Computed values

Within DD-PBE0 on HSE06 geometries, substitutional Sc on the Al site adjacent to substitutional Y on the Al site in wurtzite aluminum nitride (charge -1, spin 1/2, about C1 symmetry, nucleus: N with 4 Al at 1.87 to 1.93 Å, 3.62 Å from the atom with the most spin) (remark: the sign means little, as η is near 1) is found to have a ¹⁴N quadrupole coupling constant e²qQ/h of 0.13 MHz. Within r2SCAN on HSE06 geometries, substitutional Mn on the Ga site adjacent to substitutional O on the N site in α-gallium nitride (charge 0, spin 5/2, about Cs symmetry, nucleus: N with 3 Ga at 1.90 to 1.92 Å and 1 Mn at 2.05 Å, 2.05 Å from the atom with the most spin, mean of 3 alike) is found to have a ¹⁴N quadrupole coupling constant e²qQ/h of -1.37 MHz and an atomic spin population (Voronoi partitioning) of 0.077 electrons. Within r2SCAN on HSE06 geometries, substitutional Al on the B site adjacent to antisite B on the N sublattice in hexagonal boron nitride (at the measured lattice, charge +3, spin 1/2, about Cs symmetry, nucleus: N with 3 B at 1.52 Å and 1 Al at 1.98 Å, 4.0 Å from the atom with the most spin) is found to have a ¹⁴N quadrupole coupling constant e²qQ/h of 0.54 MHz and an atomic spin population (Voronoi partitioning) of 0.020 electrons.